DFT results

Formula, Symmetry, Case, Functional, Remark, Result
β-Si3N4, P63/m, "C on N's site next to C on Si's site, charge -1, on the N site with 3 Si at 1.73 to 1.74 Å", DFT-r2SCAN, such values missed their lab check, initial-state ΔBE(N 1s) vs. defect-free crystal (single atom at r = 5.0 Å from defect center) -0.87 eV; initial-state ΔBE(N 1s) vs. defect-free crystal (single atom at r = 5.1 Å from defect center) -0.74 eV
interstitial H in amorphous Ga-Zn oxide (Ga:Zn = 5:1), -, -, HISS + transition-state theory with r2SCAN prefactors, "a learned potential made the glass; the activation energy is too high, to judge by measurements", "σ(Ea) of the defect diffusivity across samples, q = +1, T = 100–400 °C 0.34 eV"
amorphous phase of InGaZnO₄ (3 K/ps quench), -, "O atom (bonded to 1 Ga and 2 Zn at 1.80 to 1.95 Å), defect-free quenched configuration #1", LAK on r2SCAN geometries, such values missed their lab check; a learned potential made the glass, ¹⁷O quadrupole coupling constant (C_Q) 2.65 MHz
4H-SiC, P63mc, "interstitial Ti, 4H polytype, charge 0, spin 1, about Cs symmetry, nucleus: Si with 4 C at 1.86 to 1.98 Å and 1 Ti at 2.45 Å, 2.45 Å from the atom with the most spin, mean of 2 alike", DFT-HSE06, the ground state is unsure; the isotropic part lacks core polarization, ²⁹Si principal hyperfine coupling constant (smallest in magnitude) 12.4 MHz; median-magnitude eigenvalue of A(²⁹Si) 13.2 MHz; ²⁹Si HF tensor principal value Aii (largest in magnitude) 15.2 MHz
gas-phase dissociative ionization e⁻ + thd → (CH3)3CCCHC(O)C(CH3)3 + O⁺ + 2 e⁻, -, "parent molecule: the neutral radical of the 2,2,6,6-tetramethyl-3,5-heptanedionato ligand", ωB97M-V//ωB97X-D3(BJ), not checked against measurements, thermochemical threshold Eth(0 K) 19.19 eV
"reconstructed, F-bearing fluorinated monoclinic ZrO₂(-111) after substitution of F for O (1.5 O sites per nm², 2 F per site)", -, "removal of one surface atom as ZrF4(g), surface area of 1.33 nm² per cell", HSE06//r2SCAN+rVV10, "not checked against measurements; a rebuilt layer, which a real surface needn't reach; an upper bound", "lowest removal energy found among the sites, with any ligands supplied by the surface 1.58 eV"
Pca2_1 HfO₂ (011) slab in vacuum (8 cation layers), -, "polar axis c, with 1 × (O²⁻ added on the positive face and O²⁻ taken off on the negative face) per 37 Å² cell", HSE06 on r2SCAN+rVV10 geometries, not checked against measurements; it may have no barrier to the lower form; only metastable; the k-mesh can miss a band edge, surface ionization energy at the positive end of the polarization 7.64 eV; ionization energy of the negative polar surface 5.82 eV; electron affinity χ of the positively poled surface 3.29 eV; electron affinity (negative polarization face) 1.47 eV; calculated band-gap energy (counting any surface states) 4.35 eV
"thermal ALD of rhodium on Rh(111) with RhH(PF₃)₄ as the precursor, followed by O₂ and then CH₃OH", -, "doses: 10 Pa for 2 s then 100 Pa for 10 s then 100 Pa for 10 s, with 5 s purges", a mean-field microkinetic model on optB88-vdW//rev-vdW-DF2 (worse than guessing on published processes), "this model missed its lab check; unlimited, CVD-like growth from an endless supply of gas, with solid C favoured", net per-cycle Rh growth at 100 °C 2.1 atoms/nm²
diamond cubic Si, Fd-3m, "C on Si's site next to a vacancy of Si, in its lowest form at each charge", DFT-HSE06, -, "formation energy relative to the unstrained crystal at -1.5% hydrostatic volume strain, charge -1, Fermi energy at the valence band edge -316 meV; formation energy relative to the unstrained crystal at +1.5% hydrostatic volume strain, charge -1, Fermi energy at the valence band edge 284 meV; formation energy relative to the unstrained crystal at -2% biaxial strain in the (001) plane, most stable orientation, defect charge -1, Fermi energy at the valence band edge -903 meV; formation energy relative to the unstrained crystal at +2% biaxial strain in the (001) plane, most stable orientation, defect charge -1, Fermi energy at the valence band edge 158 meV; ΔE_form (-1% strain, uniaxial stress ∥ [110], q = -1, EF at VBM, most stable orientation) -391 meV; ΔE_form (+1% strain, uniaxial stress ∥ [110], q = -1, EF at VBM, most stable orientation) -24 meV"
sapphire (Al₂O₃), -, "copper interstitial defect (Cuᵢ), charge state +1, free-carrier scattering neglected, defect concentration 1 × 10²⁰ cm⁻³", HSE06 (partly with r2SCAN force constants) + T-matrix and Boltzmann transport, the same calculation in r2SCAN missed its lab check on dopants that give free carriers; the defect's scattering is probably a little low, average phonon-defect scattering rate at 2 THz due to force-constant changes only 0.80 ns⁻¹; average phonon-defect scattering rate at 3 THz due to force-constant changes only 4.5 ns⁻¹; average phonon-defect scattering rate at 4 THz due to force-constant changes only 18 ns⁻¹; average phonon-defect scattering rate at 6 THz due to force-constant changes only 150 ns⁻¹; average phonon-defect scattering rate at 8 THz due to force-constant changes only 140 ns⁻¹; average phonon-defect scattering rate at 12 THz due to force-constant changes only 160 ns⁻¹
reaction Al(CH3CH(CH2)CH3)(EtCp)* → Al(CH3CH(CH2)CH3)* + (EtCp)* on Al/Ni-terminated NiAl(110), -, -, optB88-vdW//rev-vdW-DF2, this method puts whole depositions too far uphill, ΔE of reaction with adsorbates at infinite separation 0.18 eV
gaseous PdI, -, name: palladium monoiodide, ωB97M-V//ωB97X-D3(BJ), -, weight of I-centered 5p orbitals in the vertical-ionization hole orbital 92 %; weight of Pd-centered 4d orbitals in the vertical-ionization hole orbital 8 %; √⟨r²⟩ of the orbital emptied upon vertical ionization 1.6 Å
Sc-doped polar orthorhombic Hf₀.₅Zr₀.₅O₂ (Pca2₁) with Sc on 6.25% of cation sites and charge-compensating vacancies on 1.56% of O sites, -, "(001) film, equibiaxial strain 0%, one SQS realization, cell contents Hf₁₅Zr₁₅Sc₂O₆₃", DFT-PBEsol, not checked against measurements, "mean strain-clamped static permittivity, electronic plus ionic 24.0; clamped out-of-plane dielectric constant of the film (static) 25.2; direction-averaged optical permittivity 5.28; εa at fixed strain (static, long axis) 21.0; low-frequency dielectric constant along [010], clamped cell 25.7; static relative permittivity εr along the polar c-axis at constant strain 25.2"
near-interface Ga dangling bond with three N back-bonds at Al₂O₃/Al₀.₂₅Ga₀.₇₅N(0001), -, "0.9 Å into the Al0.25Ga0.75N from interface 1, the Ga face, (0001), of Al0.25Ga0.75N against Al2O3, total charge 0, reaction: Ga• + H2O → Ga-OH + H", DFT-r2SCAN, "one path at one site in one model; the released atom ends up bonded, not free; only H's modes are counted; not checked against measurements", "ΔE_ZPE‡ (forward, H) -0.197 eV; zero-point energy contribution to the forward reaction barrier for deuterium -0.140 eV; zero-point vibrational energy correction to the reverse activation barrier, ordinary hydrogen (¹H) 0.008 eV; ΔZPE‡_rev (D) 0.006 eV; ΔE_ZPE (reaction, H) -0.205 eV; ΔZPE of reaction for D -0.145 eV"
OH on Mo(110) with one threefold-hollow O per two surface Mo atoms in a (2×1) arrangement, -, "undissociated, 0.89 molecules/nm²", r2SCAN+rVV10, -, sum of the net atomic Bader charges over the adsorbate -0.60 e; work function change upon adsorption -0.31 eV; size of the Hirshfeld-partitioned spin moment on the adsorbed species 0.00 μB
reaction chain-C6* → CCCCC* + C* on Si-terminated PtSi(011) (axes b < a < c), -, chain-C6: a chain of bare carbon atoms, rev-vdW-DF2, not checked against measurements, ΔE of reaction with adsorbates at infinite separation 1.66 eV
amorphous In-Ga-Zn oxide (In:Ga:Zn = 2:1:1), -, "O atom (bonded to 1 In and 3 Zn at 1.88 to 2.30 Å), defect-free, quenched sample 6", DFT-r2SCAN, such values missed their lab check; a learned potential made the glass, ¹⁷O quadrupole coupling constant (C_Q) -1.59 MHz; ηQ 0.82
amorphous In-Ga-Zn-O (In:Ga:Zn = 1:3:6), -, "Zn atom (with a share of the trapped electrons; neighbours O at 1.95, 1.96 and 2.37 Å; nearest metal Zn at 2.58 Å; 3.72 Å from the defect) at an O vacancy holding one H (charge -1; as H on metal; the missing O was bonded to 2 Ga and 2 Zn; nearest metals Ga at 1.8 Å, Ga at 2.2 Å, Zn at 2.4 Å, Zn at 2.6 Å and Zn at 2.9 Å)", DFT-r2SCAN, "such values missed their lab check; a learned potential made the glass; metals trap two of the electrons, and in HSE06 such forms are almost never as stable as charge +1", C_Q(⁶⁷Zn) 29.0 MHz; ηQ 0.23
"methylated amorphous SiO2 (a model of SiOCH), with 2.8 Si-CH3 and 1.4 OH per nm²", -, "reaction Ru(tmm)(CO)3 → Ru(tmm)(CO)2* + CO (Ru(tmm)(CO)3 = tricarbonyl(trimethylenemethane)ruthenium), 1.45 nm² cell", ωB97M-V//r2SCAN+rVV10, r2SCAN+rVV10 missed its lab check on barriers; one patch of a glass that a learned potential made; the slab may have a lower form, activation energy from the adsorbed state 1.75 eV; ETS relative to the separated reactants 1.11 eV
the aqueous cleavage of the Si-O bond of SiF3-OPO(OH)2 (a cluster model of phosphosilicate glass) by HF with H3O⁺, -, "3 further explicit waters, etchant at 1 mol/L, its parts already together, associative path", ωB97M-V/C-PCM//B3LYP-D4, this method missed its lab check, ΔG‡ at 25 °C (maximum rise in G from the reactants or any prior minimum) 29.5 kJ/mol; log10 of the Eyring rate constant per bond (s⁻¹) at 25 °C and 1 M preassociated etchant 7.6
the gas-phase insertion TaBr5 + SiH2 → Ta(SiH2Br)Br4, -, -, ωB97X-D3(BJ), the bond is only partly broken in the product, internuclear distance R(Ta-Br) of the ruptured bond in the reaction product 2.85 Å; product Mayer bond order for the broken tantalum–bromine bond 0.41; new Ta–Si bond length in the product 2.56 Å; BO_Mayer(Ta–Si) of the new bond in the product 0.87; new Si–Br bond length in the product 2.28 Å; BO_Mayer(Si–Br) of the new bond in the product 0.93
CHCCH adsorbed on the Ru (10-11) facet, -, -, rev-vdW-DF2, -, "d(C_ads–Ru_surf), shortest 2.09 Å; carbon–hydrogen bond length in the adsorbate 1.10 Å; d_max(C-C) within the adsorbate 1.41 Å"
F⁻ coordination to aqueous [HfF₂(H₂O)₆]²⁺ forming [HfF₃(H₂O)₅]⁺ and releasing H₂O, -, -, ωB97M-V/SMD//B3LYP-D4 with 12 explicit outer waters, this method missed its lab check; the method's mean absolute error on like measurements is 1.8 log units, lg K for complex formation at 25 °C 7.8; standard-state reaction Gibbs free energy (25 °C) -44.7 kJ/mol
nickel silicide (NiSi), No. 62, zirconium at the silicon position (Zr_Si), r2SCAN + defect scattering theory, not checked against measurements, direction-averaged residual resistivity per atomic percent in the dilute limit 22.4 μΩ cm per at.%; specific residual resistivity along the a axis (dilute limit) 19.0 μΩ cm per at.%; dilute-limit defect resistivity per at.% for current along b 26.9 μΩ cm per at.%; c-axis residual resistivity per atomic percent in the dilute limit 21.3 μΩ cm per at.%